{"formula": "interstitial Cu in amorphous GeSe", "case": "charge +1, mean over cells", "xc": "HSE06 on r²SCAN geometries", "remark": "not checked against measurements; a learned potential made the glass", "barrier to diffuse 10 Å from its lowest-energy site [eV]": 0.67}
{"formula": "an extra Al atom in amorphous AlN", "case": "charge 0, mean over cells", "xc": "r²SCAN", "remark": "not checked against measurements; a learned potential made the glass; charge or spin leaves the guest in some cells; a lower path may be missing", "barrier to diffuse 10 Å from its lowest-energy site [eV]": 3.52}
{"formula": "extra Mo atom in borosilicate glass with four B to 15 Si", "case": "charge 0, mean over cells", "xc": "PBEsol on r²SCAN geometries", "remark": "not checked against measurements; the glass is a bond-switching model", "barrier to diffuse 10 Å from its lowest-energy site [eV]": 1.65}
{"formula": "interstitial Bi in amorphous SiO2", "case": "charge 0, mean over cells", "xc": "DD-PBE0 on r²SCAN geometries", "remark": "not checked against measurements; a learned potential made the glass; charge or spin leaves the guest in some cells", "barrier to diffuse 10 Å from its lowest-energy site [eV]": 2.30}
{"formula": "interstitial Li atom in low-density a-SiO2", "case": "charge +1, mean over cells", "xc": "DD-PBE0 on r²SCAN geometries", "remark": "not checked against measurements; the glass is a bond-switching model", "barrier to diffuse 10 Å from its lowest-energy site [eV]": 0.67}
{"formula": "interstitial In atom in low-density a-SiO2", "case": "charge +1, mean over cells", "xc": "PBEsol on r²SCAN geometries", "remark": "not checked against measurements; the glass is a bond-switching model", "barrier to diffuse 10 Å from its lowest-energy site [eV]": 0.34}
{"formula": "interstitial Sn in amorphous Si3N4", "case": "charge 0, mean over cells", "xc": "DD-PBE0 on r²SCAN geometries", "remark": "not checked against measurements; a learned potential made the glass; the guest binds to a flaw of the glass in some cells; may be too low, as a lower state was found; an electronic state is unsure; a lower path may be missing", "barrier to diffuse 10 Å from its lowest-energy site [eV]": 6.04}
{"formula": "additional Ga atom in carbon-doped oxide (SiCOH) with one methyl per Si atom", "case": "charge +1, mean over cells", "xc": "r²SCAN+rVV10 on r²SCAN geometries", "remark": "not checked against measurements; the glass is a bond-switching model", "barrier to diffuse 10 Å from its lowest-energy site [eV]": 0.84}
{"formula": "amorphous silicon oxycarbide with 9% C and without H, containing one interstitial In atom", "case": "charge +1, mean over cells", "xc": "HSE06 on r²SCAN geometries", "remark": "not checked against measurements; the glass is a bond-switching model; a lower path may be missing", "barrier to diffuse 10 Å from its lowest-energy site [eV]": 1.49}
{"formula": "interstitial Ba in amorphous Al2O3", "case": "charge +2, mean over cells", "xc": "r²SCAN+rVV10 on r²SCAN geometries", "remark": "not checked against measurements; a learned potential made the glass; a lower path may be missing", "barrier to diffuse 10 Å from its lowest-energy site [eV]": 5.61}
{"formula": "interstitial Cu solute atom in hydrogen-containing amorphous silicon nitride (SiN:H, 20% H)", "case": "charge +1, mean over cells", "xc": "PBEsol on r²SCAN geometries", "remark": "not checked against measurements; the glass is a bond-switching model; the guest binds to a flaw of the glass in some cells", "barrier to diffuse 10 Å from its lowest-energy site [eV]": 1.37}
{"formula": "single K interstitial in a-C:H with 36% H content", "case": "charge +1, mean over cells", "xc": "PBEsol on r²SCAN geometries", "remark": "not checked against measurements; the glass is a bond-switching model; a lower path may be missing", "barrier to diffuse 10 Å from its lowest-energy site [eV]": 1.31}
{"formula": "interstitial Ru in fluorinated silica glass (SiOF) containing 7% F", "case": "charge 0, mean over cells", "xc": "DD-PBE0 on r²SCAN geometries", "remark": "not checked against measurements; the glass is a bond-switching model", "barrier to diffuse 10 Å from its lowest-energy site [eV]": 1.02}
{"formula": "additional Co atom in carbon-doped oxide (SiCOH) with one methyl per Si atom", "case": "charge 0, mean over cells", "xc": "DD-PBE0 on r²SCAN geometries", "remark": "not checked against measurements; the glass is a bond-switching model; charge or spin leaves the guest in some cells; an electronic state is unsure; a lower path may be missing; a saddle is unconfirmed", "barrier to diffuse 10 Å from its lowest-energy site [eV]": 2.48}
{"formula": "interstitial Al in amorphous MgSiO3", "case": "charge +3, mean over cells", "xc": "r²SCAN", "remark": "not checked against measurements; a learned potential made the glass; a lower path may be missing", "barrier to diffuse 10 Å from its lowest-energy site [eV]": 4.05}
{"formula": "interstitial Co in amorphous Si2N2O", "case": "charge +1, mean over cells", "xc": "HSE06 on r²SCAN geometries", "remark": "not checked against measurements; a learned potential made the glass; the guest binds to a flaw of the glass in some cells", "barrier to diffuse 10 Å from its lowest-energy site [eV]": 1.61}
{"formula": "interstitial Cu in amorphous InGaZnO4", "case": "charge +2, mean over cells", "xc": "r²SCAN+rVV10 on r²SCAN geometries", "remark": "not checked against measurements; a learned potential made the glass; a saddle is unconfirmed", "barrier to diffuse 10 Å from its lowest-energy site [eV]": 2.19}
{"formula": "interstitial Ge atom in amorphous hydrogenated silicon carbonitride, a-SiCN:H, containing 39 at.% H", "case": "charge 0, mean over cells", "xc": "HSE06 on r²SCAN geometries", "remark": "not checked against measurements; the glass is a bond-switching model; a lower path may be missing", "barrier to diffuse 10 Å from its lowest-energy site [eV]": 3.02}
{"formula": "interstitial Al in amorphous Zn2SiO4", "case": "charge +1, mean over cells", "xc": "r²SCAN", "remark": "not checked against measurements; a learned potential made the glass; charge or spin leaves the guest in some cells", "barrier to diffuse 10 Å from its lowest-energy site [eV]": 3.76}
{"formula": "interstitial Li in amorphous Al3O3N", "case": "charge +1, mean over cells", "xc": "r²SCAN", "remark": "not checked against measurements; a learned potential made the glass", "barrier to diffuse 10 Å from its lowest-energy site [eV]": 2.15}
{"formula": "interstitial Na in amorphous Y2Si2O7", "case": "charge +1, mean over cells", "xc": "DD-PBE0 on r²SCAN geometries", "remark": "not checked against measurements; a learned potential made the glass; a lower path may be missing", "barrier to diffuse 10 Å from its lowest-energy site [eV]": 2.64}
{"formula": "an extra Al atom in amorphous La2O3", "case": "charge +3, mean over cells", "xc": "r²SCAN+rVV10 on r²SCAN geometries", "remark": "not checked against measurements; a learned potential made the glass; may be too low, as a lower state was found; a lower path may be missing", "barrier to diffuse 10 Å from its lowest-energy site [eV]": 5.84}
{"formula": "interstitial Ru in amorphous TiO2", "case": "charge +4, mean over cells", "xc": "r²SCAN", "remark": "not checked against measurements; a learned potential made the glass; a lower path may be missing", "barrier to diffuse 10 Å from its lowest-energy site [eV]": 3.30}
{"formula": "interstitial Co in amorphous CaMgSi2O6", "case": "charge +2, mean over cells", "xc": "r²SCAN+rVV10 on r²SCAN geometries", "remark": "not checked against measurements; a learned potential made the glass", "barrier to diffuse 10 Å from its lowest-energy site [eV]": 2.23}